clean rutile GeO2 (110) surface, ordered monolayer of the alcohol C10H5F17O (R-OH → RO* + H*, R = 1H,1H,2H,2H-perfluorodecyl, H* on a surface anion), 2.8 × 10¹⁴ molecules/cm², 1 per cell / r²SCAN+rVV10 on rev-vdW-DF2 geometries (remark: this kind of calculation missed its lab check; sensitive to the slab's thickness; such changes were mostly too negative) / ΔΦ (vacuum level shift, no band bending) -0.11 eV
amorphous In-Ga-Zn oxide (In:Ga:Zn = 1:1:4), O atom (bonded to 1 Ga and 2 Zn; 2.70 Å from the defect) at an O vacancy holding one H (charge -1; as H on metal; the missing O was bonded to 1 In and 2 Zn; nearest metals Zn at 1.6 Å, Zn at 1.8 Å, In at 1.8 Å, In at 2.8 Å and Zn at 2.8 Å) / LAK on r²SCAN geometries (remark: such values missed their lab check; a learned potential made the glass; metals trap two of the electrons, and in HSE06 such forms are almost never as stable as charge +1) / ¹⁷O quadrupole coupling C_Q (eQV_zz/h) 4.61 MHz
a-In–Ga–Zn–O with cation ratio In:Ga:Zn = 1:3:6, In atom (bonded to 5 O; 2.87 Å from the defect) at an O vacancy holding two H (charge 0; as two H on metals; the missing O was bonded to 3 In and 1 Zn; nearest metals Zn at 2.3 Å, In at 2.3 Å, In at 2.4 Å, In at 2.5 Å and In at 3.0 Å) / HSE06 on r²SCAN geometries (remark: such values missed their lab check, which had only other elements; a learned potential made the glass) / QCC C_Q for In-115 149 MHz
bare Au(111), ordered monolayer of the sulfonic acid C8H18O3S (R-SO3H → RSO3* + ½ H2, R = octyl), 3.43 molecules per nm², 1 per cell / rev-vdW-DF2 (remark: this kind of calculation missed its lab check; such changes were mostly too negative; without the herringbone reconstruction) / WF shift vs. uncoated substrate 0.64 eV
a-In–Ga–Zn–O with cation ratio In:Ga:Zn = 2:1:2, O atom (bonded to 2 In, 1 Ga and 1 Zn at 1.82 to 2.40 Å), pristine structure from quench run 7 / HSE06 on r²SCAN geometries (remark: such values missed their lab check; a learned potential made the glass) / ¹⁷O quadrupole coupling C_Q (eQV_zz/h) -3.34 MHz
wurtzite AlN(0001) thin film sandwiched between MoSi2(110) electrodes under short-circuit conditions, 8 cation planes thick, tetragonal MoSi2 strained to fit the film, abrupt single-domain model, polarized from bottom to top, with one N vacancy in the outermost layer at the bottom interface, one per 75 Å², neutral cell / RPBE on r²SCAN+rVV10 geometries (remark: not checked against measurements; an electrode reconstructed) / uncorrected energy cost of creating a vacancy, taking N2 at 0 K as the reference state 2.77 eV
HfO2 (polar orthorhombic Pca2₁) doped with Al on 12.5% of the cation sublattice and charge-balanced by vacancies on 3.12% of O sites, (001) layer, -2% biaxial strain, one quasi-random Hf28Al4O62 structure, lowest polarization-inversion path found with no constraint on the path, 32 formula units / r²SCAN+rVV10 (remark: not checked against measurements; a more distorted form of the stress-free polar phase is lower) / transition-state energy for polarization switching, relative to the initial polar state 5.9 meV per formula unit
amorphous In-Ga-Zn oxide (In:Ga:Zn = 1:2:1), metal with a share of the trapped electrons at an O vacancy holding one H (charge -1; with two electrons trapped on metals) / LAK on r²SCAN geometries (remark: such values missed their lab check, which had only other elements; a learned potential made the glass; some sites may ionize in a larger cell; some sites aren't minima in HSE06; some sites include a lasting rearrangement of the glass; most sites are probably less stable than at charge +1) / ¹¹⁵In NMR quadrupolar coupling magnitude abs(C_Q), averaged over the 3 sites with 5 In–O bonds each 157 MHz